First-principles data

tetragonal Cd4SnS5 (I4/mmm), (0 0 1) surface, 13.6 Å film / r2SCAN meta-GGA / surface energy σ: 0.45 J/m²
A-type terbium(III) oxide, (0001) surface, 11.5 Å film / r2SCAN meta-GGA (remark: doubtful: the cells may be in different spin or electronic states, so their differences needn't come from the stated change) / surface energy σ: 1.72 J/m²
rhombohedral FePtPdNi (R3m), (11-20) surface, 5.3 Å film / r2SCAN meta-GGA / surface energy σ: 1.95 J/m²
Pt3Sn4 (C2/m), (110) surface, 8.0 Å film / r2SCAN+SOC (remark: doubtful: it includes the strain energy of another functional's geometry) / surface energy σ: 1.05 J/m²
Zr2Co2Sn (P4/mbm), (100) surface, 14.2 Å film / HSEsol (remark: doubtful: it includes the strain energy of another functional's geometry) / surface energy σ: 2.06 J/m²
rhombohedral Rb4SSe (R-3m), (11-20) surface, 5.5 Å film / PBEsol+D3 (remark: doubtful: it includes the strain energy of another functional's geometry) / surface energy σ: 0.39 J/m²
orthorhombic Sr2Rh3Sb4 (Fmmm), (0 0 1) surface, 19.9 Å film / r2SCAN meta-GGA / surface energy σ: 0.18 J/m²
tetragonal V3Ru4Ni (I4/mmm), (1 0 0) surface, 8.4 Å film / HSE06 hybrid DFT (remark: doubtful: it includes the strain energy of another functional's geometry) / surface energy σ: 2.95 J/m²